crystal  functional  lowest optical phonon at the zone centre (negative if imaginary) [cm⁻¹]
AlB2-type B₂Sc  r2SCAN  419.8